DFT results

## HfTiPd<sub>2</sub>Cd<sub>2</sub>Zn<sub>2</sub> (space group Pmm2), (1+1) SL
PBEsol results
density: 9.929 g/cm³
mean distance to the nearest neighbour: 2.731 Å
lattice constant a: 3.204 Å
lattice constant b: 4.598 Å
lattice constant c: 9.021 Å
mean distance from Ti to its 12 nearest neighbours: 2.884 Å